First-principles data

[r2SCAN+rVV10] HfO2:Sc,P (6.25 and 6.25 cat%, respectively) in the monoclinic P21/c phase, fully relaxed Hf28Sc2P2O64 supercell, one special quasi-random structure (remark: not checked against measurements): theoretical bandgap energy (counting any defect levels) = 4.40 eV
[HSE] tetragonal Hf0.5Zr0.5O2:Al,Mo (P42/nmc, 12.5% Al and 6.25% Mo relative to all cations), fully relaxed Hf13Zr13Al4Mo2O64 supercell, one special quasi-random structure (remark: not checked against measurements; the tetragonal cell is distorted, and is tetragonal only on average): theoretical bandgap energy (counting any defect levels) = 3.70 eV
[r²SCAN] ZrO2 + 6.25 at.% Sn (cation basis), orthorhombic Pbca, antipolar, on a (111) polar-phase template at -2% epitaxial strain, in its own energetically favored orientation, one Zr30Sn2O64 quasirandom configuration (remark: not checked against measurements): theoretical bandgap energy (counting any defect levels) = 4.26 eV
[r²SCAN] zinc blende ZnO with Mn on 8.33% of the cation sites, stress-free, one quasi-random Zn44Mn4O48 cell (remark: the same calculation in HSE06 missed its lab check; a structure has almost no gap, so the k-mesh may be too coarse): theoretical bandgap energy (counting any defect levels) = 0.01 eV
[LDA] perovskite BaTiO3 with 3 Nd for Ba and 3 Al for Ti in 8 formula units, one quasi-random cell, stress-free, space group P1 (remark: not checked against measurements; 4f levels left out): theoretical bandgap energy = 1.79 eV
[HSE06 on r2SCAN+rVV10 geometries] polar orthorhombic (Pca21) Hf0.25Zr0.75O2 with Ga on 6.25% of the cation sites and compensating vacancies on 1.56% of the O sites, stress-free, one quasi-random Zr23Hf7Ga2O63 cell, lowest unconstrained path found for polarization reversal in 32 formula units: theoretical bandgap energy (at the transition state) = 5.14 eV
[r2SCAN+rVV10] rutile TiO2 with 2 Sc for Ti and 1 Mo for Ti in 16 formula units, lowest arrangement found, stress-free, space group Fmm2 (remark: not checked against measurements; the rutile cell can't hold a distortion that may lower it; functionals give different space groups): theoretical bandgap energy = 2.14 eV
[HSE06 on r2SCAN+rVV10 geometries] layered hexagonal phase of AlN containing lithium at 12.5% and tantalum at 12.5% of the cation sites, constrained to stay flat, fully relaxed Al36Li6Ta6N48 supercell, one special quasi-random structure (remark: this method missed its lab check): theoretical bandgap energy (counting any defect levels) = 0.89 eV
[HSE06 on r2SCAN+rVV10 geometries] layered hexagonal (held flat) GaN with Fe on 8.33% of the cation sites, stress-free, one quasi-random Ga44Fe4N48 cell (remark: this method missed its lab check): theoretical bandgap energy (counting any defect levels) = 2.29 eV
[GGA-PBEsol] ZnS:Cd (25 cat%), layered hexagonal structure with the layers fixed flat, fully relaxed Zn36Cd12S48 supercell, one special quasi-random structure (remark: the same calculation in HSE06 missed its lab check): theoretical bandgap energy (counting any defect levels) = 1.26 eV
[HSE06 on r2SCAN+rVV10 geometries] wz-GaN:Mg,Si with 16.7% Mg and 16.7% Si as percentages of all cation sites, (0001) epitaxial film, biaxial strain of -2%, alloy modelled by one Ga32Mg8Si8N48 SQS, spatially uniform P reversal passing through hexagonal BN-like layers: theoretical bandgap energy (at the transition state) = 2.88 eV
[HSE06 on r2SCAN+rVV10 geometries] layered hexagonal phase of GaN containing lithium at 12.5% and hafnium at 25% of the cation sites, constrained to stay flat, fully relaxed Ga30Hf12Li6N48 supercell, one special quasi-random structure (remark: this method missed its lab check): theoretical bandgap energy (counting any defect levels) = 2.56 eV
[HSE06 on r2SCAN+rVV10 geometries] parallel bilayer of GaSe-type InTe in AbbA BccB stacking, stacking notation starts at the bottom, capitals mark anions (remark: not checked against measurements): theoretical bandgap energy = 1.73 eV
[HSE06 on r2SCAN+rVV10 geometries] tetragonal HfO2:Sr,Mo (P42/nmc, 3.12% Sr and 3.12% Mo relative to all cations), fully relaxed Hf30SrMoO64 supercell, one special quasi-random structure (remark: not checked against measurements; the tetragonal cell is distorted, and is tetragonal only on average): theoretical bandgap energy (counting any defect levels) = 3.63 eV
[HSE] ZrO2:Y,V (6.25 and 6.25 cat%, respectively) in the monoclinic P21/c phase, fully relaxed Zr28Y2V2O64 supercell, one special quasi-random structure (remark: not checked against measurements): theoretical bandgap energy (counting any defect levels) = 3.57 eV
[r2SCAN+rVV10] HfO2 + 6.25 at.% Sn (cation basis), orthorhombic Pbca, antipolar, on a (001) polar-phase template at -2% epitaxial strain, in its own energetically favored orientation, one Hf30Sn2O64 quasirandom configuration (remark: not checked against measurements): theoretical bandgap energy (counting any defect levels) = 4.53 eV
[HSE06 on r2SCAN+rVV10 geometries] 6-layer MoS2 in the AbA CaC AbA BcB AbA BcB stacking sequence, stacking notation starts at the bottom, capitals mark anions (remark: not checked against measurements): theoretical bandgap energy = 1.45 eV
[HSE06 on r2SCAN+rVV10 geometries] wz-Al0.67Sc0.33N:Ca,Si with 2.08% Ca and 2.08% Si as percentages of all cation sites, 0 GPa, one Al30Sc16SiCaN48 quasirandom supercell, lowest of the unconstrained ferroelectric switching paths found, 48 formula units: theoretical bandgap energy (at the transition state) = 4.10 eV
[HSE06 on r2SCAN+rVV10 geometries] coherent, periodic (111) multilayer of perovskite-phase BaTiO3 and BaZrO3, 1 and 1 cation planes in turn, stress-free, space group Fm-3m (remark: not checked against measurements): theoretical bandgap energy = 3.91 eV
[HSE06 on r2SCAN+rVV10 geometries] monoclinic (P21/c) Hf0.75Zr0.25O2 with Al on 12.5% of the cation sites and compensating vacancies on 3.12% of the O sites, stress-free, one quasi-random Hf21Zr7Al4O62 cell (remark: not checked against measurements): theoretical bandgap energy (counting any defect levels) = 5.53 eV
[HSE06 on r2SCAN+rVV10 geometries] aluminum-doped ZrO2, antipolar orthorhombic phase (Pbca), 12.5% of cation sites doped, 3.12% of oxygen sites vacant as compensation, on a (001) polar-phase template at +2% epitaxial strain, in its own energetically favored orientation, one Zr28Al4O62 quasirandom configuration (remark: not checked against measurements): theoretical bandgap energy (counting any defect levels) = 4.88 eV
[HSE06 on r2SCAN+rVV10 geometries] wurtzite AlN with Sr on 8.33% of the cation sites and Hf on 8.33% of the cation sites, stress-free, one quasi-random Al40Sr4Hf4N48 cell (remark: this method missed its lab check): theoretical bandgap energy (counting any defect levels) = 3.54 eV
[HSE06 on r2SCAN+rVV10 geometries] ZrO2, polar orthorhombic Pca21 structure, O sublattice 3.12% vacant with no charge compensation, film normal (111), +2% biaxial strain, Zr32O62 supercell, collective polarization reversal through Pbcm (No. 57), oxygen crossing the cation planes: theoretical bandgap energy (at the transition state) = 2.50 eV
[r²SCAN] layered hexagonal phase of GaN containing magnesium at 16.7% and tantalum at 8.33% of the cation sites, constrained to stay flat, fully relaxed Ga36Mg8Ta4N48 supercell, one special quasi-random structure (remark: the same calculation in HSE06 missed its lab check): theoretical bandgap energy (counting any defect levels) = 1.59 eV